Within PBEsol, the band of the Si-O stretch of OH bonded to Si (mixed with the bend of OH bonded to Si; motion of the slab's own bonds; 5 modes per cell) at the reacting site before the step O-H* + HfCp(NMe2)3 → O-Hf(NMe2)3* + CpH on α-cristobalite SiO2(101) with 4.9 single silanols per nm² (1.6 nm² cell) (remark: such values missed their lab check in r2SCAN+rVV10) is found to have a mean harmonic wavenumber weighted by IR intensity of 905 cm^-1.